Computed values

LiF (100), top Li atom (originally bonded to 5 F) carrying 1 NMe3, in-plane supercell area: 1.18 nm2 by r2SCAN+rVV10 -> q$_{Bader}$(Li) 0.91 e, combined Bader charge of the ligands 0.00 e, Δz of the Li atom (positive outward) 0.26 angstrom, minimum bond length of the Li atom to the surface 2.02 angstrom, number of bonds still linking the Li atom to the surface 5